Calculated properties

## zinc-blende ZnTe, (110) slab, 10.7 Å film
PW91 results
remark: doubtful: it includes the strain energy of another functional's geometry
surface energy: 0.25 J/m2
experiment: surface energy 0.56 J/m² ((110) face, fracture energy, fracture experiments)

## Co$_{2}$Al (P$\bar{3}$m1), (11$\bar{2}$0) slab, 4.0 Å film
PET-OMat-S (machine-learned potential) results
surface energy: 1.98 J/m2

## AlCu (R$\bar{3}$m), (11$\bar{2}$0) slab, 7.0 Å film
PET-MAD-S 1.6 (machine-learned potential) results
surface energy: 1.39 J/m2

## Ni2AlBi(100) slab (Pmn21, orthorhombic), 5.9 Å thick film
PBE results
remark: doubtful: it includes the strain energy of another functional's geometry
surface energy: 0.93 J/m2

## CoSn$_{2}$ (I4/mcm), (101) slab, 4.2 Å film
PBE results
surface energy: 0.77 J/m2

## tetrataenite (NiFe), (110) slab, 3.5 Å film
PET-OMat-S (machine-learned potential) results
surface energy: 2.45 J/m2

## Si$_{2}$CGe (P3m1), (11$\bar{2}$0) slab, 6.8 Å film
PBE results
remark: doubtful: it includes the strain energy of another functional's geometry
surface energy: 0.22 J/m2

## Na3Li3Sb2 (P3m1), (11-20) surface, 7.6 Å film
PBE results
surface energy: 0.35 J/m2